Simulation summary

gaseous TeH(iPr) (name: hydrido(isopropyl)tellurium) was studied in PBE0-D3(BJ)//ωB97X-D3(BJ) (remark: not checked against measurements), where its IP_vert equals 8.07 eV, its adiabatic ionisation potential (AIP) equals 8.02 eV, its adiabatic EA (anion relaxes to weakly associated fragments) equals 0.18 eV and its anion VDE (anion is a weakly bound complex of fragments) equals 2.09 eV.
Within ωB97M-V//ωB97X-D3(BJ), gaseous SnMe2(OH) (name: hydroxodimethyltin) (remark: not checked against measurements) is found to have an IP_vert of 7.58 eV, an adiabatic ionisation potential (AIP) of 6.62 eV, a vertical EA of 1.20 eV, an adiabatic electron affinity E_ea of 1.87 eV and an anion VDE of 2.42 eV.
gaseous Ni(NH3) (name: amminenickel) was studied in ωB97M-V//ωB97X-D3(BJ) (remark: not checked against measurements; a ground state's spin is unsure; spin-contaminated; not a one-electron transition, so may not be a spectrum's first strong band), where its IP_vert equals 5.64 eV and its vertical EA equals 0.21 eV.
Within r2SCAN-D4//ωB97X-D3(BJ), gaseous InMe(NHMe) (name: methyl(methylamido)indium) (remark: not checked against measurements) is found to have an IP_vert of 7.30 eV, an adiabatic ionisation potential (AIP) of 6.23 eV, a vertical EA of 0.97 eV, an adiabatic electron affinity E_ea of 1.46 eV and an anion VDE of 1.64 eV.
gaseous c-C4HF7 (name: heptafluorocyclobutane) was studied in B2GP-PLYP-D3(BJ)//ωB97X-D3(BJ), where its IP_vert equals 12.01 eV.
gaseous LaF2 (name: lanthanum difluoride) was studied in B2GP-PLYP-D3(BJ)//ωB97X-D3(BJ), where its IP_vert equals 5.83 eV.
gaseous SCl3 (name: sulfur trichloride) was studied in ωB97M-V//ωB97X-D3(BJ) (remark: not checked against measurements), where its IP_vert equals 9.44 eV, its vertical EA equals 2.78 eV and its anion VDE equals 4.47 eV.
gaseous AlBrI (name: bromoiodoaluminium) was studied in B2GP-PLYP-D3(BJ)//ωB97X-D3(BJ) (remark: not checked against measurements), where its IP_vert equals 8.15 eV, its vertical EA equals 1.86 eV, its adiabatic electron affinity E_ea equals 2.48 eV and its anion VDE equals 2.92 eV.
gaseous TaHF3 (name: trifluorohydridotantalum) was studied in PBE0-D3(BJ)//ωB97X-D3(BJ) (remark: not checked against measurements), where its IP_vert equals 8.55 eV, its adiabatic ionisation potential (AIP) equals 7.65 eV, its vertical EA equals 0.46 eV, its adiabatic electron affinity E_ea equals 1.06 eV and its anion VDE equals 1.92 eV.
gaseous GeMe3(SiCl3) (name: trimethyl(trichlorosilyl)germane) was studied in PBE0-D3(BJ)//ωB97X-D3(BJ) (remark: not checked against measurements), where its IP_vert equals 9.41 eV, its adiabatic ionisation potential (AIP) equals 8.61 eV, its adiabatic electron affinity E_ea equals 0.56 eV and its anion VDE equals 2.66 eV.
Within r2SCAN-D4//ωB97X-D3(BJ), gaseous AlCl2(OSiMe3) (name: dichloro(trimethylsiloxo)aluminium) (remark: not checked against measurements) is found to have an IP_vert of 9.70 eV, an adiabatic ionisation potential (AIP) of 9.07 eV, an adiabatic electron affinity E_ea of 1.16 eV and an anion VDE of 2.57 eV.
Within r2SCAN-D4//ωB97X-D3(BJ), gaseous Se(NHMe)2 (name: bis(methylamido)selenium) (remark: not checked against measurements) is found to have an IP_vert of 8.19 eV and an adiabatic ionisation potential (AIP) of 7.40 eV.
gaseous Rh(MeCp) (name: (methylcyclopentadienyl)rhodium) was studied in PBE0-D3(BJ)//ωB97X-D3(BJ) (remark: not checked against measurements), where its IP_vert equals 6.46 eV, its adiabatic ionisation potential (AIP) equals 6.26 eV, its vertical EA equals 0.59 eV, its adiabatic electron affinity E_ea equals 0.62 eV and its anion VDE equals 0.66 eV.
gaseous HfCl(OMe) (name: chloro(methoxo)hafnium) was studied in PBE0-D3(BJ)//ωB97X-D3(BJ) (remark: not checked against measurements; the spin-orbit correction may lower a closed shell slightly too much), where its IP_vert equals 7.25 eV, its adiabatic ionisation potential (AIP) equals 6.63 eV, its vertical EA equals 0.72 eV and its adiabatic electron affinity E_ea equals 0.82 eV.
gaseous BH(OH2) (name: aquahydridoboron) was studied in PBE0-D3(BJ)//ωB97X-D3(BJ) (remark: not checked against measurements; a structure keeps a stray imaginary mode; the neutral has a lower form), where its IP_vert equals 6.98 eV and its adiabatic ionisation potential (AIP) equals 6.44 eV.
gaseous AsO2(OH) (name: hydroxodioxoarsenic) was studied in r2SCAN-D4//ωB97X-D3(BJ) (remark: not checked against measurements), where its IP_vert equals 11.69 eV, its adiabatic ionisation potential (AIP) equals 11.36 eV, its vertical EA equals 0.89 eV, its adiabatic electron affinity E_ea equals 2.44 eV and its anion VDE equals 3.37 eV.